Computed values

At the DFT-r2SCAN level, carborundum (#216) (in biaxial tension in (100), equal strains in the plane, free along its normal) shows a mean in-plane Cauchy stress at a biaxial strain of 12% of 38.3 GPa, a mean in-plane Cauchy stress at a biaxial strain of 14% of 42.4 GPa, a mean in-plane Cauchy stress at a biaxial strain of 16% of 45.9 GPa, a mean in-plane Cauchy stress at a biaxial strain of 18% of 48.8 GPa, a mean in-plane Cauchy stress at a biaxial strain of 20% of 51.0 GPa and a mean in-plane Cauchy stress at a biaxial strain of 22% of 52.6 GPa.
According to DFT-PBEsol, CoAl (Pm-3m) (in biaxial tension in (110), equal strains in the plane, free along its normal) has a mean in-plane Cauchy stress at a biaxial strain of 0.8% of 3.19 GPa, a mean in-plane Cauchy stress at a biaxial strain of 2% of 7.41 GPa, a mean in-plane Cauchy stress at a biaxial strain of 4% of 13.2 GPa, a mean in-plane Cauchy stress at a biaxial strain of 6% of 17.6 GPa, a mean in-plane Cauchy stress at a biaxial strain of 8% of 20.9 GPa and a mean in-plane Cauchy stress at a biaxial strain of 10% of 23.1 GPa.